DFT results

[DFT (r2SCAN)] SrAu3Ge [P4/nmm]: bulk modulus B0 = 80 GPa
[DFT (r2SCAN)] EuNbVB6 [P6mm]: bulk modulus B0 = 221 GPa
[DFT (r2SCAN)] WFeSi [Cmcm]: bulk modulus B0 = 269 GPa
[DFT (r2SCAN)] Cu2AuSn [Pmmn]: bulk modulus B0 = 118 GPa
[DFT (r2SCAN)] Li3RuZn2 [P4/mmm]: bulk modulus B0 = 25 GPa
[DFT (r2SCAN)] IrBi2 [P21/c]: bulk modulus B0 = 100 GPa
[DFT (r2SCAN)] KZn2As2 [P-3m1]: bulk modulus B0 = 41 GPa
[r2SCAN+rVV10] TlMnCrO4 [P1]: bulk modulus B0 = 49 GPa
[r2SCAN+rVV10] Mg5TeO6(TeO3)2 [P3]: bulk modulus B0 = 54 GPa
[r2SCAN+rVV10] RbHgScF6 [Amm2]: bulk modulus B0 = 45 GPa
[DFT (r2SCAN)] ZrMo2Ni2B4 [Immm]: bulk modulus B0 = 267 GPa
[DFT (r2SCAN)] tetragonal rutile tin(IV) oxide: bulk modulus B0 = 207 GPa [measured: bulk modulus = 212.3 GPa (rutile)]
[DFT (r2SCAN)] MoMn2Al2Si4 [C222]: bulk modulus B0 = 194 GPa
[DFT (r2SCAN)] SrPd2Zn [R-3m]: bulk modulus B0 = 89 GPa
[DFT (r2SCAN)] HfH3 [Pm-3n]: bulk modulus B0 = 158 GPa
[DFT (r2SCAN)] Mg3Ni2Cu3Sb3 [P3m1]: bulk modulus B0 = 78 GPa
[DFT (r2SCAN)] Lu2ThS4 [Cmmm]: bulk modulus B0 = 72 GPa
[r2SCAN+rVV10] CaSi5P5F2 [R3m]: bulk modulus B0 = 43 GPa
[DFT-PBE] lithium borocarbide [P63/mmc]: bulk modulus B0 = 153 GPa
[DFT (r2SCAN)] Na2ZrSe3 [C2/m]: bulk modulus B0 = 39 GPa
[DFT-PBE] TaNiB [P-62m]: bulk modulus B0 = 269 GPa
[DFT (r2SCAN)] V2AlB6 [R-3m]: bulk modulus B0 = 237 GPa
[DFT (r2SCAN)] KBaNb2O6 [P4/mmm]: bulk modulus B0 = 191 GPa
[r2SCAN+rVV10] BaAgO2Cl [Cmcm]: bulk modulus B0 = 41 GPa